{"compound": "MnGe", "space_group": "P4/mmm", "method": "DFT (r2SCAN)", "total magnetic moment per atom [μB per atom]": 0.00, "experiment": "MnGe (B20, P213): saturation moment per atom 0.95 μB (in a saturating field, 5 K, approximate; field-induced technical saturation above about 13 T, helimagnet, magnetization curves)"}
{"compound": "KAgCO3", "space_group": "Ibca", "method": "DFT (r2SCAN)", "total magnetic moment per atom [μB per atom]": 0.00}
{"compound": "Ge3Se2S", "space_group": "Pnma", "method": "HSE06+D3", "total magnetic moment per atom [μB per atom]": 0.00}
{"compound": "Cs3AgTe2", "space_group": "R-3c", "method": "r2SCAN+rVV10", "total magnetic moment per atom [μB per atom]": 0.00}